Relaxed structures from a DFT study of interstitial Li at the C core of the basal 90° Shockley partial in SiC (P63mc)

They can include metastable forms and reference structures, such as a clean host or a free molecule. Learned potentials proposed many of the starting structures, and made any amorphous part.

The defect in the dipole's cell (C448LiSi448, net moment 1 μB), relaxed in r2SCAN:
897
Lattice="19.5304 -20.1947 -1.4829 17.7455 20.1947 1.5496 0 0 12.3107" pbc="T T T"
C 6.987 -2.968 -0.057
Si 5.292 -2.257 -0.061
C 19.089 -17.971 -0.022
Si 20.885 -17.345 -0.015
C 20.974 -15.451 0.002
C 15.683 -15.425 -0.01
Si 17.457 -14.802 -0.002
Si 22.765 -14.824 0.012
C 17.496 -12.909 0.016
C 22.809 -12.92 0.031
Si 15.734 -12.277 0.015
Si 21.037 -12.286 0.027
C 10.427 -10.409 0.022
C 15.736 -10.399 0.03
C 21.051 -10.392 0.041
Si 13.964 -9.779 0.03
Si 19.272 -9.762 0.039
C 8.649 -7.938 0.007
C 13.947 -7.903 0.046
Si 10.42 -7.338 0.03
C 10.41 -5.483 0.047
C 31.81 -5.319 0.03
Si 6.928 -4.838 -0.022
Si 28.18 -4.576 0.036
C 33.729 -2.814 -0.001
C 28.171 -2.603 0.001
Si 31.962 -2.151 -0.019
Si 26.38 -12.311 0.053
C 26.396 -10.395 0.055
Si 24.617 -9.746 0.051
C 19.255 -7.867 0.055
C 24.617 -7.831 0.063
C 29.971 -7.827 0.052
Si 15.703 -7.265 0.054
Si 21.026 -7.232 0.062
Si 26.4 -7.178 0.066
C 15.659 -5.386 0.074
C 20.977 -5.342 0.08
C 26.386 -5.257 0.078
Si 12.142 -4.802 0.062
Si 17.404 -4.733 0.078
Si 22.745 -4.694 0.089
C 12.082 -2.91 0.087
C 17.298 -2.841 0.098
C 22.633 -2.8 0.118
Si 10.307 -2.372 0.137
Si 15.501 -2.227 0.096
Si 20.808 -2.189 0.108
Si 26.231 -2.075 0.128
C 15.283 -0.341 0.125
C 20.594 -0.305 0.127
Si 13.416 0.249 0.103
Si 18.791 0.319 0.113
Si 24.055 0.371 0.188
C 25.848 -0.219 0.296
C 9.716 -0.556 0.479
C 8.195 -0.563 1.18
C 29.617 -0.195 1.303
Si 4.662 0.3 1.445
Si 31.405 0.386 1.428
Si 18.233 -17.333 1.518
C 18.32 -15.442 1.535
Si 14.828 -14.776 1.531
Si 20.101 -14.811 1.543
Si 7.767 -7.34 1.542
C 7.777 -5.483 1.529
C 4.412 -2.88 1.483
C 30.996 -2.76 1.533
Si 7.856 -2.396 1.477
Si 2.688 -2.215 1.479
Si 34.66 -2.187 1.534
Si 29.207 -2.051 1.501
C 2.865 -0.318 1.459
C 34.866 -0.293 1.497
Si 36.666 0.332 1.516
C 4.893 2.191 1.474
C 31.58 2.275 1.501
Si 6.728 2.791 1.492
Si 33.353 2.882 1.517
Si 28.164 3.024 1.525
C 6.797 4.692 1.52
C 28.176 4.872 1.54
Si 29.945 5.454 1.54
Si 10.427 10.437 1.545
C 15.797 12.306 1.533
C 21.098 12.287 1.54
Si 17.581 12.93 1.532
Si 22.87 12.894 1.542
Si 12.24 12.972 1.53
C 17.638 14.823 1.514
C 22.903 14.77 1.524
Si 14.095 15.483 1.508
Si 19.428 15.452 1.512
C 19.541 17.349 1.488
Si 17.797 17.994 1.483
C 23.641 -15.464 1.553
C 14.853 -12.894 1.55
C 20.147 -12.913 1.561
C 25.48 -12.938 1.588
Si 13.088 -12.269 1.55
Si 18.379 -12.284 1.559
Si 23.705 -12.291 1.576
C 13.086 -10.403 1.564
C 18.388 -10.396 1.574
C 23.723 -10.387 1.587
Si 11.312 -9.798 1.561
Si 16.614 -9.767 1.573
Si 21.941 -9.754 1.584
Si 27.289 -9.746 1.597
C 11.302 -7.935 1.569
C 16.594 -7.88 1.589
C 21.931 -7.852 1.598
C 27.296 -7.819 1.601
Si 13.056 -7.292 1.581
Si 18.357 -7.246 1.595
Si 23.709 -7.21 1.605
Si 29.079 -7.171 1.59
C 13.021 -5.417 1.599
C 18.306 -5.359 1.613
C 23.671 -5.311 1.622
C 29.092 -5.237 1.577
Si 9.542 -4.902 1.594
Si 14.758 -4.753 1.609
Si 20.063 -4.716 1.622
Si 30.923 -4.661 1.566
Si 25.45 -4.646 1.628
C 14.656 -2.861 1.631
C 19.949 -2.823 1.643
Si 12.866 -2.258 1.639
Si 18.142 -2.204 1.637
C 17.941 -0.318 1.65
Si 16.122 0.301 1.649
C 10.487 2.099 1.637
C 15.942 2.197 1.629
C 21.255 2.231 1.635
C 26.429 2.393 1.635
Si 12.291 2.763 1.635
Si 17.705 2.834 1.624
Si 22.991 2.88 1.638
C 12.228 4.668 1.596
C 17.614 4.724 1.602
C 22.922 4.765 1.606
Si 8.607 5.296 1.572
Si 14.015 5.326 1.595
Si 19.38 5.365 1.601
Si 24.664 5.437 1.594
C 8.627 7.224 1.559
C 13.987 7.234 1.575
C 19.338 7.258 1.581
C 24.643 7.307 1.577
C 29.951 7.323 1.558
Si 12.199 7.861 1.568
Si 17.557 7.877 1.575
Si 22.869 7.9 1.578
Si 28.178 7.927 1.562
C 12.203 9.775 1.55
C 17.548 9.769 1.557
C 22.856 9.773 1.563
Si 15.774 10.404 1.551
Si 21.088 10.4 1.558
Si 26.398 10.391 1.566
C 9.546 -3.07 1.652
C 25.359 -2.746 1.664
Si 23.498 -2.156 1.661
C 12.551 -0.378 1.69
C 23.232 -0.278 1.712
Si 21.434 0.339 1.669
Si 10.67 0.201 1.837
Si 26.626 0.548 1.877
Si 7.453 0.208 2.804
Si 28.83 0.551 2.806
C 5.581 -0.357 2.923
C 6.994 -2.982 3.026
Si 5.315 -2.253 3.007
C 32.228 -0.264 2.981
Si 2.033 0.323 2.998
Si 34.024 0.348 3.03
C 7.661 2.111 3
C 2.216 2.215 3.009
C 29.005 2.397 3.042
Si 4.027 2.835 3.013
Si 30.763 2.945 3.047
Si 16.773 15.463 3.049
C 16.885 17.361 3.028
C 19.087 -17.97 3.057
Si 20.882 -17.342 3.064
C 15.683 -15.425 3.067
C 20.971 -15.448 3.081
Si 17.456 -14.801 3.076
Si 22.762 -14.821 3.091
C 17.495 -12.909 3.094
C 22.808 -12.918 3.11
Si 15.733 -12.276 3.092
Si 21.036 -12.285 3.105
Si 26.383 -12.311 3.13
C 10.428 -10.409 3.098
C 15.735 -10.398 3.107
C 21.051 -10.391 3.119
C 26.397 -10.395 3.133
Si 13.962 -9.777 3.105
Si 19.272 -9.762 3.116
Si 24.617 -9.747 3.129
C 8.648 -7.943 3.086
C 13.944 -7.899 3.118
C 19.255 -7.866 3.131
C 24.617 -7.831 3.141
C 29.971 -7.826 3.13
Si 10.421 -7.35 3.11
Si 15.701 -7.261 3.127
Si 21.027 -7.232 3.139
Si 26.4 -7.178 3.143
C 10.414 -5.501 3.129
C 15.653 -5.377 3.144
C 31.81 -5.319 3.108
Si 6.929 -4.851 3.06
Si 12.143 -4.815 3.143
Si 28.181 -4.576 3.114
C 33.729 -2.814 3.078
C 28.171 -2.603 3.078
Si 31.962 -2.151 3.059
C 34.195 2.238 3.055
Si 9.529 2.693 3.143
C 9.517 4.628 3.121
C 14.934 4.706 3.137
C 20.278 4.74 3.144
C 25.545 4.837 3.134
C 30.808 4.818 3.074
Si 5.913 5.343 3.056
Si 11.313 5.294 3.129
Si 16.709 5.351 3.136
Si 22.032 5.386 3.141
Si 27.299 5.471 3.09
C 11.305 7.218 3.108
C 16.669 7.25 3.117
C 21.996 7.272 3.12
C 27.294 7.332 3.099
Si 9.525 7.867 3.097
Si 14.883 7.869 3.111
Si 20.219 7.885 3.117
Si 25.519 7.92 3.111
C 9.534 9.788 3.085
C 14.88 9.769 3.093
C 20.206 9.769 3.099
C 25.511 9.781 3.106
Si 13.102 10.414 3.087
Si 18.436 10.403 3.093
Si 23.737 10.393 3.101
C 13.124 12.326 3.071
C 18.454 12.298 3.074
C 23.739 12.266 3.085
Si 14.917 12.942 3.069
Si 20.23 12.918 3.075
C 14.971 14.838 3.051
C 20.281 14.806 3.057
Si 22.06 15.421 3.059
C 20.978 -5.341 3.156
C 26.386 -5.257 3.156
Si 17.401 -4.73 3.152
Si 22.745 -4.694 3.166
C 12.085 -2.929 3.178
C 17.289 -2.838 3.17
C 22.634 -2.8 3.194
Si 10.318 -2.4 3.218
Si 15.491 -2.223 3.169
Si 20.809 -2.188 3.183
Si 26.231 -2.075 3.206
C 15.262 -0.337 3.188
C 20.597 -0.304 3.2
Si 13.424 0.273 3.209
Si 18.793 0.322 3.181
C 13.243 2.167 3.174
C 18.614 2.215 3.165
C 23.869 2.262 3.184
Si 15.022 2.813 3.162
Si 20.363 2.853 3.168
Si 25.57 2.975 3.171
Si 24.057 0.372 3.265
C 25.849 -0.219 3.373
C 9.891 -0.567 3.51
C 8.299 -0.552 4.22
C 29.616 -0.195 4.381
Si 7.891 -2.387 4.54
C 2.913 -0.317 4.52
Si 4.743 0.295 4.487
Si 31.404 0.386 4.506
C 4.921 2.188 4.538
Si 6.765 2.77 4.546
C 17.977 19.89 4.545
Si 18.232 -17.332 4.596
C 23.645 -15.467 4.624
C 18.319 -15.441 4.613
Si 14.828 -14.776 4.609
Si 20.1 -14.81 4.621
C 14.854 -12.894 4.628
C 20.146 -12.912 4.639
Si 13.089 -12.27 4.627
Si 18.379 -12.283 4.637
C 13.087 -10.405 4.641
Si 11.313 -9.802 4.64
Si 16.614 -9.767 4.649
C 11.304 -7.941 4.649
Si 7.767 -7.344 4.622
C 7.78 -5.489 4.609
Si 30.922 -4.661 4.643
C 4.428 -2.873 4.556
C 30.995 -2.76 4.611
Si 2.702 -2.213 4.553
Si 34.659 -2.187 4.612
Si 29.207 -2.051 4.578
C 34.863 -0.293 4.577
Si 36.661 0.333 4.596
C 31.58 2.275 4.579
Si 33.352 2.882 4.595
Si 28.164 3.024 4.602
C 6.809 4.68 4.589
C 28.176 4.872 4.618
Si 8.618 5.288 4.643
Si 29.945 5.454 4.617
C 8.63 7.22 4.635
C 29.952 7.322 4.636
Si 12.202 7.862 4.645
Si 28.179 7.927 4.639
C 12.204 9.776 4.628
C 17.549 9.77 4.635
C 22.856 9.771 4.642
Si 10.428 10.438 4.622
Si 15.774 10.405 4.629
Si 21.087 10.399 4.636
Si 26.397 10.388 4.644
C 15.796 12.307 4.611
C 21.097 12.285 4.618
Si 17.581 12.93 4.61
Si 22.869 12.89 4.621
Si 12.24 12.973 4.608
C 17.638 14.822 4.593
C 22.903 14.764 4.603
Si 14.095 15.483 4.586
Si 19.427 15.45 4.593
C 19.538 17.347 4.572
Si 17.795 17.994 4.566
C 25.481 -12.942 4.661
Si 23.706 -12.292 4.652
C 18.388 -10.396 4.651
C 23.723 -10.388 4.664
Si 21.941 -9.755 4.661
Si 27.289 -9.746 4.674
C 16.593 -7.879 4.662
C 21.931 -7.852 4.675
C 27.296 -7.819 4.679
Si 13.058 -7.299 4.659
Si 18.357 -7.246 4.67
Si 23.709 -7.21 4.682
Si 29.079 -7.171 4.668
C 13.027 -5.426 4.677
C 18.306 -5.359 4.687
C 23.672 -5.311 4.699
C 29.092 -5.237 4.655
Si 9.546 -4.915 4.673
Si 14.763 -4.757 4.686
Si 20.064 -4.716 4.697
Si 25.45 -4.646 4.705
C 9.561 -3.086 4.731
C 14.667 -2.864 4.709
C 19.952 -2.823 4.716
C 25.359 -2.746 4.741
Si 12.883 -2.265 4.722
Si 18.146 -2.205 4.707
Si 23.498 -2.156 4.737
C 17.95 -0.318 4.713
Si 16.141 0.305 4.708
Si 21.436 0.339 4.743
C 10.511 2.086 4.718
C 15.949 2.2 4.701
C 21.254 2.231 4.712
C 26.429 2.393 4.713
Si 12.309 2.766 4.707
Si 17.709 2.837 4.699
Si 22.99 2.88 4.716
C 12.236 4.67 4.673
C 17.617 4.726 4.679
C 22.922 4.765 4.684
Si 14.021 5.329 4.672
Si 19.381 5.366 4.678
Si 24.664 5.436 4.671
C 13.99 7.237 4.652
C 19.339 7.259 4.659
C 24.643 7.307 4.654
Si 17.558 7.879 4.653
Si 22.869 7.899 4.656
C 12.601 -0.378 4.784
C 23.233 -0.278 4.788
Si 10.722 0.186 4.932
Si 26.626 0.548 4.956
Si 7.505 0.21 5.885
Si 28.829 0.551 5.884
C 5.621 -0.355 5.995
C 19.09 -17.97 6.132
Si 20.886 -17.344 6.136
C 15.683 -15.425 6.145
Si 6.94 -4.839 6.137
C 7.021 -2.963 6.101
Si 5.335 -2.248 6.08
Si 31.961 -2.151 6.137
C 32.227 -0.263 6.059
Si 2.054 0.323 6.06
Si 34.022 0.349 6.108
C 7.683 2.109 6.074
C 2.224 2.215 6.079
C 34.194 2.239 6.133
C 29.005 2.397 6.12
Si 4.038 2.83 6.078
Si 30.762 2.945 6.125
Si 5.918 5.337 6.125
C 13.124 12.326 6.149
Si 14.917 12.942 6.147
C 14.971 14.838 6.129
C 20.285 14.808 6.135
Si 22.066 15.425 6.135
Si 16.772 15.463 6.128
C 16.883 17.36 6.107
C 20.974 -15.45 6.157
Si 17.456 -14.801 6.154
Si 22.766 -14.825 6.165
C 17.496 -12.909 6.172
C 22.809 -12.92 6.186
Si 15.734 -12.277 6.17
Si 21.037 -12.286 6.182
Si 26.382 -12.311 6.205
C 10.428 -10.41 6.177
C 15.736 -10.399 6.184
C 21.051 -10.392 6.196
C 26.397 -10.395 6.21
Si 13.964 -9.781 6.182
Si 19.272 -9.762 6.194
Si 24.617 -9.747 6.207
C 8.649 -7.943 6.166
C 13.947 -7.906 6.194
C 19.255 -7.867 6.207
C 24.617 -7.831 6.219
C 29.971 -7.827 6.208
Si 10.424 -7.353 6.19
Si 15.703 -7.265 6.203
Si 21.026 -7.233 6.216
Si 26.4 -7.178 6.221
C 10.419 -5.505 6.209
C 15.66 -5.383 6.218
C 20.978 -5.342 6.232
C 26.386 -5.257 6.234
C 31.809 -5.319 6.186
Si 12.152 -4.827 6.221
Si 17.408 -4.734 6.228
Si 22.746 -4.694 6.243
Si 28.18 -4.576 6.191
C 17.306 -2.842 6.244
C 33.728 -2.814 6.156
C 28.17 -2.603 6.156
Si 15.516 -2.228 6.242
C 15.324 -0.34 6.248
C 13.265 2.167 6.248
C 18.611 2.214 6.243
Si 9.551 2.689 6.216
Si 15.034 2.817 6.238
Si 20.362 2.853 6.246
Si 25.57 2.975 6.249
C 9.525 4.626 6.197
C 14.94 4.709 6.216
C 20.277 4.739 6.223
C 25.545 4.837 6.212
C 30.808 4.818 6.151
Si 11.318 5.295 6.203
Si 16.713 5.353 6.214
Si 22.032 5.385 6.219
Si 27.299 5.471 6.168
C 11.307 7.218 6.186
C 16.671 7.251 6.195
C 21.996 7.271 6.199
C 27.294 7.332 6.176
Si 9.527 7.867 6.172
Si 14.884 7.87 6.189
Si 20.219 7.885 6.195
Si 25.519 7.919 6.19
C 9.535 9.789 6.162
C 14.88 9.769 6.171
C 20.206 9.769 6.178
C 25.511 9.78 6.185
Si 13.103 10.414 6.165
Si 18.436 10.403 6.172
Si 23.737 10.391 6.179
C 18.455 12.298 6.153
C 23.739 12.264 6.164
Si 20.232 12.919 6.153
C 12.104 -2.944 6.253
C 22.634 -2.8 6.27
Si 10.339 -2.419 6.29
Si 20.811 -2.189 6.258
Si 26.231 -2.075 6.284
C 20.601 -0.305 6.274
Si 13.516 0.272 6.263
Si 18.801 0.32 6.252
Si 24.055 0.371 6.343
C 23.869 2.262 6.262
C 25.847 -0.219 6.452
C 9.937 -0.583 6.572
C 8.341 -0.54 7.332
C 29.615 -0.195 7.459
C 4.433 -2.869 7.626
Si 7.916 -2.371 7.627
Si 2.705 -2.212 7.624
C 2.914 -0.316 7.588
Si 4.743 0.296 7.551
Si 31.403 0.386 7.584
C 4.921 2.188 7.606
Si 6.759 2.772 7.611
C 19.544 17.349 7.644
Si 17.8 17.995 7.64
C 17.99 19.891 7.614
Si 18.234 -17.333 7.672
C 23.646 -15.47 7.701
C 18.321 -15.442 7.69
Si 14.828 -14.776 7.687
Si 20.102 -14.812 7.698
C 14.854 -12.894 7.706
C 20.147 -12.914 7.717
C 25.482 -12.943 7.738
Si 13.089 -12.27 7.706
Si 18.38 -12.284 7.714
Si 23.707 -12.294 7.729
C 13.088 -10.404 7.719
C 18.389 -10.397 7.729
C 23.723 -10.389 7.741
Si 11.313 -9.802 7.72
Si 16.614 -9.769 7.727
Si 21.941 -9.755 7.739
C 11.305 -7.94 7.73
C 16.594 -7.882 7.74
Si 7.769 -7.335 7.7
Si 13.063 -7.306 7.735
Si 18.358 -7.248 7.748
Si 29.078 -7.172 7.746
C 7.784 -5.476 7.69
C 13.039 -5.441 7.75
C 29.092 -5.237 7.733
Si 30.922 -4.661 7.721
C 30.995 -2.76 7.688
Si 34.66 -2.187 7.688
Si 29.206 -2.051 7.656
C 34.866 -0.293 7.651
Si 36.667 0.333 7.667
C 31.579 2.275 7.657
Si 33.352 2.882 7.673
Si 28.164 3.024 7.68
C 6.809 4.681 7.659
C 28.176 4.872 7.696
Si 8.614 5.296 7.71
Si 14.023 5.329 7.749
Si 24.664 5.436 7.749
Si 29.945 5.454 7.695
C 8.629 7.224 7.708
C 13.991 7.236 7.73
C 19.339 7.258 7.737
C 24.643 7.307 7.733
C 29.952 7.323 7.714
Si 12.202 7.862 7.722
Si 17.557 7.878 7.732
Si 22.869 7.899 7.735
Si 28.179 7.927 7.717
C 12.204 9.775 7.706
C 17.549 9.769 7.714
C 22.856 9.772 7.721
Si 10.427 10.437 7.7
Si 15.774 10.404 7.707
Si 21.089 10.4 7.714
Si 26.397 10.388 7.723
C 15.797 12.307 7.689
C 21.1 12.287 7.696
Si 17.582 12.93 7.688
Si 22.873 12.895 7.698
Si 12.24 12.972 7.686
C 17.64 14.823 7.67
C 22.911 14.772 7.68
Si 14.094 15.483 7.664
Si 19.43 15.452 7.669
Si 27.289 -9.747 7.752
C 21.931 -7.852 7.753
C 27.296 -7.819 7.757
Si 23.709 -7.21 7.76
C 18.309 -5.362 7.764
C 23.671 -5.311 7.777
Si 9.554 -4.91 7.753
Si 14.774 -4.768 7.762
Si 20.067 -4.718 7.775
Si 25.449 -4.646 7.783
C 9.582 -3.082 7.81
C 14.699 -2.878 7.78
C 19.958 -2.826 7.794
C 25.358 -2.746 7.819
Si 12.924 -2.289 7.789
Si 18.156 -2.209 7.785
Si 23.497 -2.157 7.816
C 12.742 -0.394 7.799
C 17.974 -0.322 7.789
Si 16.179 0.299 7.777
Si 21.432 0.338 7.823
C 10.538 2.074 7.796
C 15.944 2.193 7.785
C 21.253 2.23 7.791
C 26.429 2.393 7.791
Si 12.322 2.771 7.778
Si 17.708 2.835 7.781
Si 22.99 2.879 7.794
C 12.241 4.671 7.751
C 17.615 4.724 7.759
C 22.922 4.764 7.762
Si 19.381 5.365 7.758
C 23.23 -0.278 7.867
Si 10.904 0.155 7.897
Si 26.625 0.547 8.034
Si 7.468 0.229 9.009
Si 28.829 0.551 8.962
C 5.588 -0.35 9.068
C 32.229 -0.264 9.136
Si 2.048 0.322 9.13
C 7.655 2.126 9.144
C 19.091 -17.971 9.209
Si 20.887 -17.346 9.214
C 20.975 -15.452 9.234
C 15.684 -15.425 9.223
Si 17.457 -14.802 9.231
Si 22.766 -14.826 9.243
C 17.496 -12.909 9.25
Si 15.734 -12.277 9.248
C 8.65 -7.94 9.243
Si 6.944 -4.818 9.217
C 7.024 -2.928 9.182
C 33.729 -2.814 9.232
C 28.17 -2.603 9.234
Si 5.326 -2.24 9.154
Si 31.962 -2.151 9.214
Si 34.025 0.349 9.184
C 2.224 2.214 9.153
C 34.196 2.239 9.21
C 29.005 2.397 9.198
Si 4.037 2.828 9.152
Si 30.762 2.945 9.203
C 30.808 4.818 9.229
Si 5.919 5.335 9.2
Si 27.299 5.471 9.246
Si 9.524 7.866 9.249
C 9.534 9.787 9.239
C 14.879 9.767 9.25
Si 13.102 10.413 9.243
Si 18.437 10.403 9.25
C 13.124 12.325 9.227
C 18.457 12.299 9.23
C 23.741 12.269 9.241
Si 14.917 12.942 9.224
Si 20.234 12.922 9.23
C 14.971 14.838 9.206
C 20.288 14.81 9.211
Si 22.07 15.43 9.21
Si 16.773 15.464 9.204
C 16.885 17.361 9.181
C 22.81 -12.921 9.263
Si 21.037 -12.287 9.259
Si 26.381 -12.312 9.283
C 10.428 -10.409 9.256
C 15.737 -10.399 9.263
C 21.051 -10.392 9.274
C 26.396 -10.396 9.287
Si 13.964 -9.78 9.263
Si 19.272 -9.763 9.272
Si 24.617 -9.747 9.284
C 13.947 -7.904 9.277
C 19.255 -7.867 9.287
C 24.617 -7.831 9.296
C 29.971 -7.827 9.286
Si 10.424 -7.346 9.271
Si 15.705 -7.268 9.283
Si 21.026 -7.233 9.294
Si 26.399 -7.178 9.299
C 10.423 -5.495 9.292
C 15.664 -5.39 9.299
C 20.977 -5.342 9.312
C 26.386 -5.257 9.311
C 31.81 -5.319 9.263
Si 12.17 -4.841 9.295
Si 17.412 -4.74 9.308
Si 22.745 -4.694 9.322
Si 28.18 -4.576 9.269
C 12.151 -2.986 9.318
C 17.319 -2.851 9.324
Si 10.412 -2.414 9.349
Si 15.534 -2.251 9.327
Si 20.809 -2.19 9.34
C 15.392 -0.361 9.319
Si 13.616 0.192 9.337
Si 18.794 0.318 9.342
C 13.23 2.131 9.349
C 18.611 2.211 9.324
C 23.868 2.262 9.34
Si 9.501 2.714 9.266
Si 15.018 2.8 9.328
Si 20.361 2.851 9.325
Si 25.57 2.974 9.327
C 9.513 4.637 9.26
C 14.928 4.696 9.296
C 20.277 4.738 9.301
C 25.545 4.836 9.289
Si 11.307 5.295 9.273
Si 16.707 5.346 9.294
Si 22.031 5.385 9.297
C 11.305 7.216 9.262
C 16.667 7.246 9.273
C 21.996 7.271 9.277
C 27.294 7.332 9.254
Si 14.881 7.868 9.267
Si 20.219 7.886 9.273
Si 25.519 7.92 9.268
C 20.207 9.77 9.256
C 25.511 9.781 9.263
Si 23.739 10.395 9.257
C 22.633 -2.8 9.35
Si 26.23 -2.075 9.361
C 20.596 -0.306 9.358
Si 24.054 0.371 9.421
C 10.444 -0.592 9.505
C 25.846 -0.22 9.529
Li 11.602 0.883 9.974
C 29.617 -0.195 10.536
C 7.994 -0.419 10.634
Si 4.703 0.294 10.635
Si 18.235 -17.334 10.75
C 4.423 -2.868 10.702
Si 7.868 -2.317 10.732
Si 2.696 -2.213 10.701
Si 29.207 -2.051 10.734
C 2.89 -0.317 10.664
C 34.867 -0.293 10.729
Si 36.667 0.332 10.745
Si 31.405 0.386 10.661
C 4.91 2.184 10.69
C 31.58 2.275 10.734
Si 6.744 2.775 10.704
C 6.804 4.682 10.742
C 17.64 14.823 10.746
Si 14.095 15.483 10.741
Si 19.43 15.453 10.744
C 19.543 17.349 10.717
Si 17.799 17.995 10.714
C 17.987 19.891 10.687
C 23.644 -15.469 10.781
C 18.321 -15.442 10.768
Si 14.828 -14.776 10.764
Si 20.103 -14.813 10.776
C 14.854 -12.894 10.783
C 20.147 -12.914 10.794
C 25.481 -12.941 10.817
Si 13.089 -12.269 10.783
Si 18.38 -12.284 10.792
Si 23.706 -12.293 10.807
C 13.087 -10.404 10.798
C 18.389 -10.397 10.807
C 23.723 -10.389 10.819
Si 11.313 -9.8 10.797
Si 16.614 -9.768 10.806
Si 21.941 -9.755 10.817
Si 27.288 -9.747 10.829
C 11.305 -7.939 10.807
C 16.594 -7.881 10.822
C 21.931 -7.852 10.831
C 27.295 -7.819 10.834
Si 7.771 -7.33 10.775
Si 13.061 -7.3 10.821
Si 18.358 -7.248 10.829
Si 23.709 -7.21 10.838
Si 29.078 -7.172 10.823
C 7.785 -5.469 10.763
C 13.035 -5.432 10.842
C 18.308 -5.362 10.847
C 29.092 -5.237 10.81
Si 9.544 -4.873 10.822
Si 14.777 -4.771 10.844
Si 30.922 -4.661 10.799
C 30.995 -2.76 10.766
Si 34.661 -2.187 10.765
Si 33.353 2.882 10.75
Si 28.164 3.024 10.758
C 12.209 4.666 10.833
C 17.614 4.721 10.836
C 22.922 4.764 10.84
C 28.176 4.872 10.774
Si 8.61 5.291 10.793
Si 14.015 5.321 10.83
Si 19.379 5.364 10.835
Si 24.663 5.436 10.827
Si 29.945 5.454 10.773
C 8.629 7.221 10.788
C 13.984 7.229 10.808
C 19.338 7.257 10.814
C 24.642 7.307 10.81
C 29.952 7.323 10.791
Si 12.197 7.86 10.8
Si 17.556 7.876 10.809
Si 22.869 7.9 10.812
Si 28.178 7.927 10.795
C 12.203 9.773 10.784
C 17.548 9.768 10.791
C 22.857 9.774 10.798
Si 10.426 10.437 10.778
Si 15.774 10.404 10.785
Si 21.09 10.403 10.792
Si 26.398 10.39 10.8
C 15.797 12.306 10.766
C 21.102 12.291 10.773
Si 17.582 12.93 10.765
Si 22.876 12.901 10.775
Si 12.24 12.972 10.763
C 22.915 14.782 10.757
C 23.671 -5.311 10.855
Si 20.065 -4.718 10.855
Si 25.449 -4.646 10.861
C 9.556 -3.017 10.863
C 14.702 -2.897 10.864
C 19.954 -2.825 10.877
C 25.358 -2.746 10.897
Si 12.928 -2.278 10.857
Si 18.149 -2.21 10.872
Si 23.497 -2.157 10.895
C 12.821 -0.457 10.851
C 17.954 -0.323 10.885
C 23.229 -0.278 10.946
Si 16.146 0.292 10.894
Si 21.431 0.338 10.903
C 10.333 2.064 10.876
C 15.941 2.188 10.865
C 21.253 2.229 10.869
C 26.429 2.393 10.868
Si 12.295 2.789 10.914
Si 17.705 2.831 10.859
Si 22.99 2.879 10.872
Si 9.729 0.145 11.017
Si 26.626 0.548 11.111
Si 28.83 0.551 12.039
C 5.446 -0.356 12.209
C 32.229 -0.264 12.214
Si 7.214 0.234 12.159
Si 2.042 0.32 12.218
C 2.221 2.212 12.235
Si 4.031 2.828 12.239
Si 34.026 0.348 12.262
C 7.595 2.122 12.27
C 34.197 2.238 12.288
C 29.005 2.397 12.275
Si 30.763 2.945 12.28
C 30.808 4.818 12.307
Si 5.915 5.339 12.283
Si 27.299 5.471 12.323
C 11.301 7.217 12.342
C 16.667 7.247 12.35
C 27.293 7.332 12.332
Si 9.522 7.866 12.329
Si 14.88 7.867 12.345
Si 20.219 7.885 12.35
Si 25.519 7.92 12.345
C 9.533 9.788 12.317
C 14.879 9.767 12.325
C 20.207 9.77 12.332
C 25.511 9.782 12.34
Si 13.102 10.413 12.32
Si 18.437 10.403 12.326
Si 23.739 10.396 12.334
C 13.124 12.325 12.304
C 18.456 12.299 12.307
C 23.743 12.272 12.318
Si 14.917 12.942 12.301
Si 20.233 12.921 12.308
C 14.971 14.838 12.283
C 20.285 14.81 12.288
Si 22.065 15.43 12.287
Si 16.773 15.463 12.281
C 16.886 17.361 12.258
C 13.233 2.158 12.417
C 18.611 2.212 12.401
C 23.869 2.262 12.417
Si 9.47 2.708 12.398
Si 15.018 2.803 12.399
Si 20.361 2.851 12.402
Si 25.57 2.975 12.404
C 9.499 4.634 12.358
C 14.929 4.699 12.372
C 20.277 4.738 12.378
C 25.545 4.837 12.367
Si 11.298 5.297 12.371
Si 16.707 5.347 12.37
Si 22.031 5.385 12.374
C 21.995 7.271 12.354
C 17.983 19.89 13.769
